| crystal | space group | functional | result |
|---|---|---|---|
| ordered CuInS1.5Te0.5 | C2 | DFT (r2SCAN) | mean separation ⟨d⟩ between indium and its 4 closest neighbors 2.578 angstrom |
| ordered In1.5Ga0.5SSe2 | P1 | hybrid DFT (HSE06) | mean separation ⟨d⟩ between indium and its 4 closest neighbors 2.574 angstrom |
| InGaAl2P2Sb2 | P2 | hybrid DFT (HSE06) | mean separation ⟨d⟩ between indium and its 4 closest neighbors 2.660 angstrom; mean separation ⟨d⟩ between gallium and its 4 closest neighbors 2.536 angstrom |
| ordered Al0.5In0.5As0.25Sb0.75 | C2 | DFT (r2SCAN) | mean separation ⟨d⟩ between indium and its 4 closest neighbors 2.786 angstrom; mean separation ⟨d⟩ between aluminum and its 4 closest neighbors 2.624 angstrom |